Calculated properties

wurtzite beryllium telluride (P6$_3$mc) by DFT (PBE) -> a-axis lattice constant 3.994 Å, cell length c 6.591 Å, mass density 4.984 g/cm^3, average distance from each atom to its closest neighbor 2.451 Å; vs experiment: BeTe (zincblende, F-43m): density = 5.09 g/cm³ (calculated (X-ray) density)
orthorhombic InAu$_3$O$_2$ (Cmme) by r²SCAN+D4 -> V/N 18.7 Å³/atom
OICl (R-3) by DFT (PBEsol) -> V/N 25.4 Å³/atom
Li3Co2TaO6 (C2/m) by MACE-MPA-0 (machine-learned potential) -> incompressibility 105 GPa
trigonal zirconium(IV) sulfide (P$\bar{3}$m1) by HSEsol -> computed lowest direct band-gap energy E$_{dir}$ 2.234 eV
tetragonal ScNiO$_3$ (P4mm) by DFT (PBEsol) -> V/N 10.5 Å³/atom
V2RuFe (P4/mmm) by DFT (PBEsol) -> DOS near E$_F$ (about ±0.2 eV) 1.233 states/eV per atom, spin polarization near E$_F$ 44.59 %, maximum local spin moment 1.274 Bohr magnetons
trigonal Pb$_2$HgSTe$_2$ (P3m1) by DFT (PBE) -> electron effective mass m* 0.11 m_0